Computed values

Within hybrid DFT (HSE06), the Zr_{Hf}-Ti_{Hf} complex in o-hafnia [Pca2₁] (charge -1, spin 1/2, about C1 symmetry, nucleus: Zr with 7 O at 2.04 to 2.30 Å, part of the defect, 3.73 Å from the atom with the most spin) (remark: hardly checked against measurements for such a metal; the isotropic part is numerically unsure by about 3 MHz; the electron may be partly the host's own; the isotropic part lacks core polarization) is found to have an isotropic hyperfine parameter a for zirconium-91 of 1.31 MHz.

Within DFT-PBEsol, the band of the O-H stretch of weakly hydrogen-bonded OH bonded to Ga (the lower in wavenumber of 2 such; 5 modes per cell) on GaN(0001), with OH on three in four of the top Ga atoms and H2O on the rest (1.0 nm² cell) (remark: the slab has an unscreened polarization field; another conformer than in r2SCAN+rVV10) is found to have an ω_harm (intensity-weighted mean) of 3447 cm^-1.

An O atom (bonded to 2 In and 1 Ga; 3.74 Å from the defect) at interstitial H (charge +1; as a hydroxyl; nearest metals In at 2.5 Å, In at 2.6 Å, In at 2.8 Å, Ga at 2.8 Å and In at 3.1 Å) in amorphous indium gallium oxide with an atomic In:Ga ratio of 2:1 was studied in LAK on r2SCAN geometries (remark: such values missed their lab check; a learned potential made the glass), where its C_Q (e²qQ/h) of ¹⁷O equals 4.80 MHz.

An O atom (neighbours Ga at 1.85 Å (which has 4 O), In at 2.08 Å (6 O), In at 2.14 Å (5 O), In at 2.59 Å (5 O)) in amorphous In-Ga-Zn oxide (In:Ga:Zn = 3:1:1) (defect-free, quenched sample 8) was studied in DFT (r2SCAN) (remark: not checked against measurements; a learned potential made the glass), where its O 1s binding energy shift in the initial-state approximation, relative to the O mean in the pristine film equals 0.52 eV.

Within HISS, F_O in amorphous In-Zn oxide (In:Zn = 1:1) (on a host O site, original nearest neighbours Zn (1.87 Å), Zn (1.95 Å) and In (2.03 Å)) (remark: a learned potential made the glass; not checked against measurements; one site in one model; one of its charges may have a lower form) is found to have a (−/+) defect level below the bottom of the conduction band of -0.22 eV.

the elementary step AlH₃Cl* + * → AlH₃* + Cl* on NiAl(100) with Al termination was studied in rev-vdW-DF2 (remark: this method missed its lab check), where its E_TS − E_IS, with the adsorbed reactant as initial state equals 0.29 eV.

An O atom (bonded to 4 In; 3.55 Å from the defect) at an O vacancy holding two H (charge +2; as one H on metal and a hydroxyl; the missing O was bonded to 4 In; nearest metals In at 2.1 Å, In at 2.1 Å, In at 2.4 Å, In at 2.6 Å and In at 3.5 Å) in amorphous form of In₂O₃ was studied in HSE06 on r2SCAN geometries (remark: such values missed their lab check; a learned potential made the glass), where its C_Q (e²qQ/h) of ¹⁷O equals 2.02 MHz.

Within DFT (r2SCAN), an O vacancy with added 2 F near the interface of SiO2 on the polar faces of 4H-SiC (2.6 Å into the amorphous SiO2 from interface 1, the Si face, (0001), of 4H-SiC against SiO2) (remark: one site in one model; shallow levels aren't counted) is found to have a lowest-energy charge state throughout the 4H-SiC gap of 0.00 e.